Computed values

Within PET-OMAD-S (machine-learned potential), BaBPF10 [P-62m] (under biaxial strain of +1.5% in the (0001) plane, other dimensions fixed) is found to have a strain energy per atom of 1.468 meV per atom and a mean in-plane stress (negative in compression) of 1.003 GPa.

Within vdW-DF-cx, Rb2WTlF6 [Fm-3m] is found to have a D(E) averaged from about 0.2 eV below to about 0.2 eV above EF of 1.593 states/eV per atom.